HSE06-D3(BJ)//r2SCAN+rVV10 run on bare amorphous HfO2, reaction Hf* + NbF5(g) → [1 Nb in Hf's place, with 1 F adsorbed]* + HfF4(g) at a top Hf atom (originally bonded to 5 O), 1.19 nm² cell (remark: not checked against measurements; one patch of a glass that a learned potential made) finished: ΔE_conv = -1.38 eV